Crystal & System & Method & Remark & Result \\
\hline
polar orthorhombic (Pca21) HfO2 with Sc on 12.5% of the cation sites and Mo on 6.25% of the cation sites & stress-free, one quasi-random Hf26Sc4Mo2O64 cell, single domain, axis 1 the long one and 3 along the polarization as counted from fluorite & PBEsol & not checked against measurements & C11 323 GPa; C22 359 GPa; C33 366 GPa; C23 116 GPa; C13 92 GPa; C12 119 GPa \\
amorphous In-Ga-Zn-O (In:Ga:Zn = 10:1:1) & O atom (bonded to 3 In; 3.11 Å from the defect) at an O vacancy holding one H (charge -1; as H on metal; the missing O was bonded to 4 In; nearest metals In at 2.0 Å, In at 2.0 Å, In at 2.5 Å, In at 2.5 Å and Zn at 3.4 Å) & r2SCAN & not checked against measurements; a learned potential made the glass; it may ionize in a larger cell; metals trap two of the electrons, and in HSE06 such forms are almost never as stable as charge +1; without the cell's charged background, about 0.2 eV higher per unit of positive charge; with the core hole its sign may differ & O 1s XPS binding energy shift (initial-state approximation) referenced to the mean of all O sites in the defect-free film -0.45 eV; O 1s binding energy shift in the initial-state approximation, relative to the same atom without the defect 0.17 eV \\
α-cristobalite SiO2(101) surface with 4.9 single silanol groups per nm² & Si atom (in C6H18BiClSbSi2; bonded to 3 C and Sb; one of 2 alike) of the adsorbed product of the step O-BiCl2* + Sb(SiMe3)3 → O-BiCl(Sb(SiMe3)2)* + SiMe3Cl (earlier: BiCl3 binds at O-H and loses Cl as HCl), surface concentration Γ = 0.61 nm⁻² & PBEsol ΔSCF on r²SCAN+rVV10 geometries & not checked against measurements; the product may have lower forms; less sure, as electrons probably drifted into a level that the hole pulls down & core-level Si 2p3/2 binding-energy shift (relative to Si bonded to 3 C and Sb in gaseous Sb(SiMe3)3) 0.05 eV \\
amorphous In-Ga-Zn-O (In:Ga:Zn = 1:3:2) & metal atom (of those within 4 Å) whose 1s level changes most at interstitial H (charge +1) & r2SCAN & such values missed their lab check; a learned potential made the glass; some sites include a lasting rearrangement of the glass & site-averaged magnitude of the ⁶⁷Zn NMR quadrupolar coupling C_Q (15 such Zn sites) 28.0 MHz; smallest magnitude of C_Q = e²qQ/h for ⁶⁷Zn among 15 sites where the species is Zn 16.1 MHz; upper end of the range of ⁶⁷Zn C_Q magnitudes across 15 sites occupied by zinc 51.7 MHz; standard deviation (1σ) of the magnitude of the ⁶⁷Zn quadrupolar coupling constant C_Q over 15 Zn sites 11.0 MHz; arithmetic mean of the unsigned ⁷¹Ga quadrupole couplings C_Q (eQV_zz/h) at 15 such gallium sites 17.4 MHz; minimum absolute ⁷¹Ga quadrupolar coupling constant C_Q among 15 sites where that atom is Ga 5.6 MHz \\
near-interface interstitial H atom in the pseudomorphic In0.5Ga0.5P-on-GaAs(001) stack & 0.4 Å into GaAs off interface 1, relaxed to 1 P bond(s) at charge +1 and to 1 Ga bond(s) at charge -1 & r2SCAN & one site in one model; one charge is only metastable; the same calculation in HSE06 missed its lab check & thermodynamic charge transition level ε(+1/0) referenced to the GaAs valence band maximum 0.93 eV \\
intermediate formed during Ge–O scission of the GeO2 model cluster Ge(OH)3-OGe(OH)3 by aqueous H3PO4 & no further explicit waters, etchant at 1 mol/L, associative path; at this point: adduct & ωB97M-V/SMD//B3LYP-D4 & - & bond order (Wiberg) of the Ge–O linkage to the departing fragment 0.32; IAO charge on the central Ge atom 1.76 e; leaving O atom charge (IAO) -0.78 e \\
phosphosilicate glass with one P to eight Si (modelled as Si32P4O74) & reaction P-O + HBr → P-Br + H-O of one molecule with one P-O bond, mean over 3 typical bonds & r²SCAN+rVV10 & barely checked against measurements; the glass is a bond-switching model; probably about 0.2 eV too low, to judge by coupled cluster on molecules; at some sites a higher saddle may lie on the way & activation energy relative to the molecule's lowest-energy state next to the bond 2.49 eV \\
gaseous InF3(OMe2) & name: (dimethyl ether)trifluoroindium & binary-encounter-Bethe (BEB) theory on Hartree-Fock orbitals with an ωB97M-V threshold & this method missed its lab check & total electron ionization (EI) cross-section maximum 12.5 Å² \\
hydroxylated wurtzite ZnO(0001), with 5.6 bridging OH per nm² & C atom (in C4H10Ga; bonded to 3 H and C; one of 2 alike) of reacted GaEt3 (split into C4H10Ga (on O) and C2H5 (on Zn)), coverage 0.92 per nm² & r²SCAN+rVV10 & the slab has an unscreened polarization field; other products may be lower & length of the C–H bond 1.09 Å; internuclear distance of the carbon-carbon bond 1.53 Å; height relative to the topmost heavy atom of the surface before adsorption 4.7 Å \\
Pt(111)-(2×2)-O (θ = 1/4, fcc sites) & O atom (in C8H10O2Ru; bonded to C; the higher in binding energy of 2 such) of the adsorbed product of the step Ru(dmbd)(CO)3 → Ru(dmbd)(CO)2* + CO* (dmbd = 2,3-dimethylbutadiene), surface concentration Γ = 0.94 nm⁻² & PBEsol ΔSCF on r²SCAN+rVV10 geometries & its lab check passed, but had no case like this; the program warned about the relaxation's electronic state; the product may have lower forms & BE(O 1s) relative to the Fermi edge with single-line experimental calibration 531.44 eV \\
substitutional Nb on the Ni site in amorphous Ni55W45 & averaged over sites & RPBE on r²SCAN geometries & the same calculation in r2SCAN missed its lab check; a learned potential made the glass; only 1 site gave a value; sites were chosen for an easy hop of the host's atom & activation energy of the vacancy hop relative to that of Ni itself (difference in barriers minus vacancy binding) -0.92 eV \\
reaction IrF* → Ir* + F* on Si-terminated IrSi(011) (axes b < a < c) precovered with 5.1 F per nm² & periodic surface cell of 1.57 square nanometres & RPBE//rev-vdW-DF2 & the surface itself rearranges & transition-state energy relative to the adsorbed reactant 0.59 eV \\